crystal; space group; theory; result
CaAg4In6; I-42m; r²SCAN; "field gradient Vzz (Ca) 1.30 ×10²¹ V/m²; field gradient's asymmetry (Ca) 0.00; quadrupole coupling size (Ca) 1.28 MHz; highest NQR line (Ca) 0.274 MHz; field gradient Vzz (Ag) -2.34 ×10²¹ V/m²; field gradient's asymmetry (Ag) 0.89"
BaSrPd2In2; P-3m1; r²SCAN; "field gradient Vzz (Ba) -8.87 ×10²¹ V/m²; field gradient's asymmetry (Ba) 0.00; quadrupole coupling size (Ba) 50.6 MHz; highest NQR line (Ba) 25.3 MHz; field gradient Vzz (Sr) -2.38 ×10²¹ V/m²; field gradient's asymmetry (Sr) 0.00"
C11H15ClN2O2; P2_1/m; r2SCAN+rVV10; "field gradient Vzz (Cl) 35.1 ×10²¹ V/m²; field gradient's asymmetry (Cl) 0.13; quadrupole coupling size (Cl) 69.4 MHz; highest NQR line (Cl) 34.8 MHz"
CsRb2KV2O7; C2/m; r²SCAN; "field gradient Vzz (Cs) -10.5 ×10²¹ V/m²; field gradient's asymmetry (Cs) 0.97; quadrupole coupling size (Cs) 0.868 MHz; highest NQR line (Cs) 0.167 MHz; field gradient Vzz (Rb) -2.82 ×10²¹ V/m²; field gradient's asymmetry (Rb) 0.42"
Sc4Ir5Al; P4/mmm; r²SCAN; "field gradient Vzz (Al) -0.90 ×10²¹ V/m²; field gradient's asymmetry (Al) 0.00; quadrupole coupling size (Al) 3.19 MHz; highest NQR line (Al) 0.958 MHz"
Cu2AlSeS2; Cc; r²SCAN; "field gradient Vzz (Al) -0.82 ×10²¹ V/m²; field gradient's asymmetry (Al) 0.49; quadrupole coupling size (Al) 2.90 MHz; highest NQR line (Al) 0.834 MHz; field gradient Vzz (Se) -5.53 ×10²¹ V/m²; field gradient's asymmetry (Se) 0.17"
CsSi(P2O7)F; P21; r²SCAN; "field gradient Vzz (F) 12.4 ×10²¹ V/m²; field gradient's asymmetry (F) 0.06"
Au10Zn2Bi; Fmmm; r²SCAN; "field gradient Vzz (Zn) 5.47 ×10²¹ V/m²; field gradient's asymmetry (Zn) 0.41; quadrupole coupling size (Zn) 16.1 MHz; highest NQR line (Zn) 4.69 MHz; field gradient Vzz (Bi) 22.4 ×10²¹ V/m²; field gradient's asymmetry (Bi) 0.81"
CaBi4S7; Cm; r2SCAN+rVV10; "field gradient Vzz (Ca) -1.70 ×10²¹ V/m²; field gradient's asymmetry (Ca) 0.29; quadrupole coupling size (Ca) 1.68 MHz; highest NQR line (Ca) 0.356 MHz"
BaCu2As2; I4/mmm; r²SCAN; "field gradient Vzz (Ba) -0.24 ×10²¹ V/m²; field gradient's asymmetry (Ba) 0.00; quadrupole coupling size (Ba) 1.35 MHz; highest NQR line (Ba) 0.677 MHz; field gradient Vzz (Cu) 0.64 ×10²¹ V/m²; field gradient's asymmetry (Cu) 0.00"
Ti9ZnAl2; P4/mmm; r²SCAN; "field gradient Vzz (Zn) 0.09 ×10²¹ V/m²; field gradient's asymmetry (Zn) 0.00; quadrupole coupling size (Zn) 0.274 MHz; highest NQR line (Zn) 0.082 MHz; field gradient Vzz (Al) -0.22 ×10²¹ V/m²; field gradient's asymmetry (Al) 0.00"
ErCo4B; P6/mmm; r²SCAN; "field gradient Vzz (B) -0.53 ×10²¹ V/m²; field gradient's asymmetry (B) 0.42; quadrupole coupling size (B) 0.521 MHz; highest NQR line (B) 0.268 MHz"
Ca2SnN; P21/m; r²SCAN; "field gradient Vzz (Sn) -23.2 ×10²¹ V/m²; field gradient's asymmetry (Sn) 0.56; field gradient Vzz (N) 1.45 ×10²¹ V/m²; field gradient's asymmetry (N) 0.01; quadrupole coupling size (N) 0.716 MHz; highest NQR line (N) 0.538 MHz"
Sr2Au2Al; C2/m; r²SCAN; "field gradient Vzz (Al) 1.51 ×10²¹ V/m²; field gradient's asymmetry (Al) 0.28; quadrupole coupling size (Al) 5.34 MHz; highest NQR line (Al) 1.58 MHz"
TlCdZrF7; Cmcm; r²SCAN; "field gradient Vzz (Tl) -6.35 ×10²¹ V/m²; field gradient's asymmetry (Tl) 0.68; field gradient Vzz (Cd) 3.83 ×10²¹ V/m²; field gradient's asymmetry (Cd) 0.98; field gradient Vzz (Zr) -2.35 ×10²¹ V/m²; field gradient's asymmetry (Zr) 0.38"
C20H22N2O10; P-1; r2SCAN+rVV10; "field gradient Vzz (N) 2.09 ×10²¹ V/m²; field gradient's asymmetry (N) 0.74; quadrupole coupling size (N) 1.03 MHz; highest NQR line (N) 0.967 MHz"
V4FeGe3; I4/mcm; r²SCAN; "field gradient Vzz (V) 2.09 ×10²¹ V/m²; field gradient's asymmetry (V) 0.85; quadrupole coupling size (V) 2.63 MHz; highest NQR line (V) 0.520 MHz; field gradient Vzz (Fe) -7.17 ×10²¹ V/m²; field gradient's asymmetry (Fe) 0.00"
Ti6InSi; P-6m2; r²SCAN; "field gradient Vzz (In) -1.06 ×10²¹ V/m²; field gradient's asymmetry (In) 0.03; quadrupole coupling size (In) 19.9 MHz; highest NQR line (In) 3.31 MHz; field gradient Vzz (Si) -0.74 ×10²¹ V/m²; field gradient's asymmetry (Si) 0.02"
Cu2ZnSiSe2S2; Fmm2; r²SCAN; "field gradient Vzz (Cu) 2.46 ×10²¹ V/m²; field gradient's asymmetry (Cu) 0.36; quadrupole coupling size (Cu) 13.1 MHz; highest NQR line (Cu) 6.68 MHz; field gradient Vzz (Zn) 2.93 ×10²¹ V/m²; field gradient's asymmetry (Zn) 0.10"
Ca2Cu6P5; I4/mmm; r²SCAN; "field gradient Vzz (Ca) -0.16 ×10²¹ V/m²; field gradient's asymmetry (Ca) 0.00; quadrupole coupling size (Ca) 0.157 MHz; highest NQR line (Ca) 0.034 MHz"
ZrFeCoP2; I-4m2; r²SCAN; "field gradient Vzz (Zr) -4.13 ×10²¹ V/m²; field gradient's asymmetry (Zr) 0.00; quadrupole coupling size (Zr) 17.6 MHz; highest NQR line (Zr) 5.27 MHz; field gradient Vzz (Fe) 1.82 ×10²¹ V/m²; field gradient's asymmetry (Fe) 0.00"
Cs4RbCd3F12; Im-3m; r²SCAN; "field gradient Vzz (Cs) 3.34 ×10²¹ V/m²; field gradient's asymmetry (Cs) 0.00; quadrupole coupling size (Cs) 0.277 MHz; highest NQR line (Cs) 0.059 MHz; field gradient Vzz (Rb) 0.00 ×10²¹ V/m²; field gradient Vzz (Cd) -9.63 ×10²¹ V/m²"
Rb2ScPaSe4; P2/m; r2SCAN+rVV10; "field gradient Vzz (Sc) -0.37 ×10²¹ V/m²; field gradient's asymmetry (Sc) 0.38; quadrupole coupling size (Sc) 1.96 MHz; highest NQR line (Sc) 0.415 MHz"
WPd4Cu; Pmmm; r²SCAN; "field gradient Vzz (W) 8.67 ×10²¹ V/m²; field gradient's asymmetry (W) 0.48; field gradient Vzz (Cu) 0.85 ×10²¹ V/m²; field gradient's asymmetry (Cu) 0.80; quadrupole coupling size (Cu) 4.51 MHz; highest NQR line (Cu) 2.49 MHz"